r2SCAN meta-GGA run on tau-Ni₂₁B₆Sb₂ finished: rigidity modulus = 80 GPa, Young's modulus = 214 GPa
r2SCAN meta-GGA run on Co₁₈Pt₆Cu₃Si (No. 164) finished: rigidity modulus = 89 GPa, Young's modulus = 235 GPa